Simulation summary

[r²SCAN] diamond cubic Si (Fd-3m), S on Si's site next to Sn on Si's site, charge +2 (remark: such values missed their lab check; one k-point can split like atoms by about 0.3 eV; the frozen core may make Si's shifts 10 to 20% too large): initial-state Si 2p core-level binding-energy shift relative to the perfect crystal, averaged over 3 atoms 3.0 Å from the defect center = 1.57 eV, initial-state Si 2p core-level binding-energy shift relative to the perfect crystal, averaged over 3 atoms 3.2 Å from the defect center = 0.57 eV, initial-state Si 2p core-level binding-energy shift relative to the perfect crystal, averaged over 5 atoms 4.0 Å from the defect center = 0.66 eV, initial-state Si 2p core-level binding energy shift relative to the pristine crystal, averaged over 3 atoms at 4.9 Å from the defect center (lower value of 2 inequivalent site types at that distance) = 0.49 eV, initial-state Si 2p core-level binding energy shift relative to the pristine crystal, averaged over 3 atoms at 4.9 Å from the defect center (higher value of 2 inequivalent site types at that distance) = 0.59 eV